Simulation summary

| Crystal | Symmetry | Case | Functional | Remark | Result |
|---|---|---|---|---|---|
| gallium antimonide (GaSb) | - | O_Sb center, most stable geometry for each charge state | HSE06 | not checked against measurements | change in defect formation energy at -1.5% volumetric strain under hydrostatic deformation, charge state +1, Fermi level at the VBM -116 meV; change in defect formation energy at +1.5% volumetric strain under hydrostatic deformation, charge state +1, Fermi level at the VBM 107 meV; formation energy relative to the unstrained crystal at -2% biaxial strain in the (001) plane, most stable orientation, defect charge +1, Fermi energy at the valence band edge -124 meV; formation energy relative to the unstrained crystal at +2% biaxial strain in the (001) plane, most stable orientation, defect charge +1, Fermi energy at the valence band edge 282 meV; formation energy at -1% strain under [110] uniaxial stress relative to the unstrained crystal, charge state +1, energetically most favourable orientation, Fermi level at the valence band maximum -28 meV; formation energy at +1% strain under [110] uniaxial stress relative to the unstrained crystal, charge state +1, energetically most favourable orientation, Fermi level at the valence band maximum 25 meV |
| HZO (HfZrO4) | Pc | Y_Hf–Y_Zr, ordered alloy, lowest-energy configuration for each charge state | HSE06 | the pair may not be bound; not checked against measurements | change in defect formation energy at -1.5% volumetric strain under hydrostatic deformation, charge state -2, Fermi level at the VBM 303 meV; change in defect formation energy at +1.5% volumetric strain under hydrostatic deformation, charge state -2, Fermi level at the VBM -284 meV; formation energy at -2% (001) biaxial strain relative to the unstrained crystal, charge state -2, Fermi level at the valence band maximum 499 meV; formation energy at +2% (001) biaxial strain relative to the unstrained crystal, charge state -2, Fermi level at the valence band maximum -440 meV; strain-induced shift in formation energy for charge state q = -2 with E_F at the valence band maximum, uniaxial stress along [100], ε = -1% 22 meV; strain-induced shift in formation energy for charge state q = -2 with E_F at the valence band maximum, uniaxial stress along [100], ε = +1% -20 meV |
| rutile SnO2 | P42/mnm | Bi on Sn's site, in its lowest form at each charge | HSE06 | the supercell may bias an open shell's anisotropy; not checked against measurements | formation energy change ΔE_form of the defect in charge state 0 for a -1.5% hydrostatic change in cell volume 176 meV; formation energy change ΔE_form of the defect in charge state 0 for a +1.5% hydrostatic change in cell volume -170 meV; ΔE_form (-2% biaxial strain, (001) plane, q = 0) 236 meV; ΔE_form (+2% biaxial strain, (001) plane, q = 0) -209 meV; ΔE_f (q = 0) at -1% strain under uniaxial stress along [100] 22 meV; ΔE_f (q = 0) at +1% strain under uniaxial stress along [100] -24 meV |
| monoclinic hafnium oxide | P2_1/c | La_Hf–H_i, most stable geometry for each charge state | HSE06 | not checked against measurements | formation energy change ΔE_form of the defect in charge state 0 for a -1.5% hydrostatic change in cell volume 263 meV; formation energy change ΔE_form of the defect in charge state 0 for a +1.5% hydrostatic change in cell volume -292 meV; ΔE_form (-2% biaxial strain, (001) plane, q = 0) 593 meV; ΔE_form (+2% biaxial strain, (001) plane, q = 0) -591 meV; ΔE_f (q = 0) at -1% strain under uniaxial stress along [100] 87 meV; ΔE_f (q = 0) at +1% strain under uniaxial stress along [100] -101 meV |
| bixbyite In2O3 | Ia-3 | F on O's site next to Ga on In's site, in its lowest form at each charge | HSE06 | not checked against measurements | change in defect formation energy at -1.5% volumetric strain under hydrostatic deformation, charge state +1, Fermi level at the VBM -99 meV; change in defect formation energy at +1.5% volumetric strain under hydrostatic deformation, charge state +1, Fermi level at the VBM 93 meV; formation energy relative to the unstrained crystal at -2% biaxial strain in the (001) plane, most stable orientation, defect charge +1, Fermi energy at the valence band edge -120 meV; formation energy relative to the unstrained crystal at +2% biaxial strain in the (001) plane, most stable orientation, defect charge +1, Fermi energy at the valence band edge 134 meV; formation energy at -1% strain under [110] uniaxial stress relative to the unstrained crystal, charge state +1, energetically most favourable orientation, Fermi level at the valence band maximum -27 meV; formation energy at +1% strain under [110] uniaxial stress relative to the unstrained crystal, charge state +1, energetically most favourable orientation, Fermi level at the valence band maximum 14 meV |
| zinc oxide (ZnO) | - | Cr_Zn center, most stable geometry for each charge state | HSE06 | not checked against measurements | change in defect formation energy at -1.5% volumetric strain under hydrostatic deformation, charge state +1, Fermi level at the VBM 26 meV; change in defect formation energy at +1.5% volumetric strain under hydrostatic deformation, charge state +1, Fermi level at the VBM -25 meV; formation energy at -2% (001) biaxial strain relative to the unstrained crystal, charge state +1, Fermi level at the valence band maximum 130 meV; formation energy at +2% (001) biaxial strain relative to the unstrained crystal, charge state +1, Fermi level at the valence band maximum -146 meV; formation energy at -1% strain under [100] uniaxial stress relative to the unstrained crystal, charge state +1, energetically most favourable orientation, Fermi level at the valence band maximum 19 meV; formation energy at +1% strain under [100] uniaxial stress relative to the unstrained crystal, charge state +1, energetically most favourable orientation, Fermi level at the valence band maximum -30 meV |
| cuprous oxide (Cu2O) | Pn-3m | Cl_O–Cl_O, most stable geometry for each charge state | HSE06 | the supercell may bias an open shell's anisotropy; not checked against measurements | change in defect formation energy at -1.5% volumetric strain under hydrostatic deformation, charge state +1, Fermi level at the VBM 159 meV; formation energy relative to the unstrained crystal at -2% biaxial strain in the (001) plane, most stable orientation, defect charge +1, Fermi energy at the valence band edge 119 meV; formation energy at -1% strain under [110] uniaxial stress relative to the unstrained crystal, charge state +1, energetically most favourable orientation, Fermi level at the valence band maximum -19 meV; formation energy at +1% strain under [110] uniaxial stress relative to the unstrained crystal, charge state +1, energetically most favourable orientation, Fermi level at the valence band maximum -46 meV |
| rhombohedral lanthanum aluminate | R-3c | F_O–Mg_Al, most stable geometry for each charge state | HSE06 | rough, as the host's stress is far from linear; the supercell may bias an open shell's anisotropy; not checked against measurements | change in defect formation energy at -1.5% volumetric strain under hydrostatic deformation, charge state +2, Fermi level at the VBM 172 meV; change in defect formation energy at +1.5% volumetric strain under hydrostatic deformation, charge state +2, Fermi level at the VBM -176 meV; formation energy at +2% (001) biaxial strain relative to the unstrained crystal, charge state +2, Fermi level at the valence band maximum -380 meV; formation energy at -1% strain under [100] uniaxial stress relative to the unstrained crystal, charge state +2, energetically most favourable orientation, Fermi level at the valence band maximum 214 meV; formation energy at +1% strain under [100] uniaxial stress relative to the unstrained crystal, charge state +2, energetically most favourable orientation, Fermi level at the valence band maximum 12 meV |